Simulation summary

| crystal | symmetry | method | E_f [eV atom⁻¹] |
|---|---|---|---|
| ThScTl₅In | Immm | r²SCAN+rVV10 | -0.21 |